vacancy of Mo beside O on S's site in free-standing monolayer 2H-MoS2 by r2SCAN+rVV10 with spin–orbit coupling (remark: such values missed their lab check) => transition level above valence band (-1/-2) 1.87 eV, transition level below conduction band (-1/-2) -0.14 eV, transition level relative to the vacuum level (-1/-2) -4.26 eV
monoclinic HfO2 (P21/c), As on O's site, on the O site with 3 Hf neighbours at a mean 2.08 Å, net spin 0 μB at charge +5 and 1 μB at charge +4, in a metastable form at charge +4 by HISS (remark: it has rearranged away from the named sites; one charge is never the lowest (negative U); this method missed its lab check) => transition level above valence band (+5/+4) 3.40 eV, transition level below conduction band (+5/+4) 3.18 eV
adatom of H on free-standing monolayer WS2 (2H) under 4% biaxial tension by r2SCAN+rVV10 with spin–orbit coupling (remark: a shallow level, mostly set by the cell's size; depends on the cell's size; the same atoms are lower as another defect; such values missed their lab check) => transition level above valence band (+1/0) 0.56 eV, transition level below conduction band (+1/0) 0.43 eV, transition level relative to the vacuum level (+1/0) -5.12 eV
argutite (germanium dioxide), interstitial H by HSE06 + a hydrogenic model with r2SCAN's band mass (remark: the host's gap may be too narrow) => transition level above valence band (+1/0) 3.78 eV, transition level below conduction band (+1/0) 0.02 eV
diamond (carbon), Fe at a substitutional site, spin-polarized, total moment 0 μB at charge state 0 and 1 μB at charge state -1 by HISS (remark: this method missed its lab check) => transition level above valence band (0/-1) 4.21 eV, transition level below conduction band (0/-1) 1.81 eV
wurtzite gallium nitride, Pt substitutional on Ga by r2SCAN with HSE06 band edges (remark: spin-orbit coupling matters here, and is left out; less sure for a partly filled d or f shell; a charge may not be stable; an unsure finite-size correction; the host's gap may be too narrow) => transition level above valence band (+3/+2) 0.12 eV, transition level below conduction band (+3/+2) 3.09 eV
monoclinic zirconia, Si substitutional on Zr, total magnetization (μB): 1 for q = +1, 0 for q = 0, metastable minimum for q = +1 by HISS (remark: this method missed its lab check) => transition level above valence band (+1/0) 1.20 eV, transition level below conduction band (+1/0) 4.93 eV
Zn_Sn in a puckered SnS single layer without substrate by rev-vdW-DF2 (remark: such values missed their lab check) => transition level above valence band (0/-2) 1.78 eV, transition level below conduction band (0/-2) -0.28 eV, transition level relative to the vacuum level (0/-2) -3.01 eV
oxygen adatom on free-standing single-layer 1T-SnSe₂ by r2SCAN+rVV10 (remark: the same atoms are lower as another defect; such values missed their lab check) => transition level above valence band (+2/0) -0.25 eV, transition level below conduction band (+2/0) 1.35 eV, transition level relative to the vacuum level (+2/0) -6.58 eV
monoclinic gallium oxide, Pt substitutional on Ga, Ga site type: 6 × O at mean 2.00 Å, spin polarization 0 μB at q = +1 and 1 μB at q = 0 by DD-r2SCAN => transition level above valence band (+1/0) 4.06 eV, transition level below conduction band (+1/0) 1.48 eV
Ag substitutional at the Te site of freestanding single-layer 2H-MoTe₂ by r2SCAN+rVV10 with spin–orbit coupling (remark: such values missed their lab check) => transition level above valence band (+1/0) 0.15 eV, transition level below conduction band (+1/0) 0.88 eV, transition level relative to the vacuum level (+1/0) -4.79 eV, transition level above valence band (0/-1) 0.78 eV, transition level below conduction band (0/-1) 0.25 eV, transition level relative to the vacuum level (0/-1) -4.16 eV
4H-silicon carbide, P substitutional on C neighboring an O substitutional on C, most stable configuration of each charge state by hybrid DFT (HSE06) (remark: the pair may not be bound; its two charges lie on unlike sites or axes; not checked against measurements) => transition level above valence band (+3/+1) 1.26 eV, pressure coefficient of the transition level's height above the valence band (+3/+1) 5 meV/GPa, pressure coefficient of the transition level's depth below the conduction band (+3/+1) -3 meV/GPa
diamond cubic Si (Fd-3m), vacancy of Si next to a vacancy of Si, in its lowest form at each charge by DD-r2SCAN (remark: the spin is unsure) => transition level above valence band (+1/0) 0.15 eV, pressure coefficient of the transition level's height above the valence band (+1/0) -23 meV/GPa, pressure coefficient of the transition level's depth below the conduction band (+1/0) 6 meV/GPa
anosovite-type tantalum(V) nitride, Ni substitutional on Ta, 8f site, 6-fold N coordination, ⟨d⟩ = 2.09 Å by HSE06 + a hydrogenic model with r2SCAN's band mass (remark: less sure for a partly filled d or f shell; this method missed its lab check) => transition level above valence band (0/-1) 0.00 eV, transition level below conduction band (0/-1) 2.27 eV
one additional Mg atom in an amorphous SiO₂ network carrying one OH group per six Si atoms, average of the lowest-energy sites of the cells by DFT (r2SCAN) (remark: not checked against measurements; the glass is a bond-switching model) => transition level above valence band (+2/0) 3.30 eV
zinc-blende gallium arsenide, Ga vacancy defect, spin-polarized, total moment 2 μB at charge state -1 and 1 μB at charge state -2 by hybrid DFT (HSE06) => transition level above valence band (-1/-2) 0.50 eV, transition level below conduction band (-1/-2) 0.85 eV